Simulation summary

| compound | symmetry | functional | remark | result |
|---|---|---|---|---|
| CsCl-type CdLa | - | r2SCAN | - | average DOS within approximately ±0.2 eV of the Fermi level 1.308 states/eV per atom; mean magnitude of the group velocity on the Fermi surface 2.940 10⁵ m/s; directionally averaged bare plasma frequency 3.893 eV; bulk resistivity × MFP, directional mean 14.29 10⁻¹⁶ Ω m² |
| ZnSrO2 | R-3m, rhombohedral | vdW-DF2 | - | formation enthalpy -2.23 eV per atom |
| Sr4SbBiO | I4mm | r2SCAN+D3(BJ)-ATM | - | ε(0) 17.6 |
| HfNa2SeO6 | R-3, rhombohedral | PBEsol | - | lowest zone-center optical phonon frequency (negative if imaginary) 78.93 1/cm; orientationally averaged electronic relative permittivity εr,∞ 4.418; orientationally averaged refractive index in the long-wavelength limit 2.102; linear birefringence (e-ray index minus o-ray index) 0.010 |
| SbGaO2S | P4mm | PBEsol | - | mean atomic volume 15.4 Å³ per atom |
| Ga5NPAs3 | Cm, monoclinic | PBEsol | - | computed electronic band gap 0.00 eV |
| FeNb5 | Cmmm, orthorhombic | HSE06 | - | computed electronic band gap 0.00 eV |
| InScK2I4Br2 | P-1, triclinic | r2SCAN | doubtful | electron effective mass m* 1.13 m0 |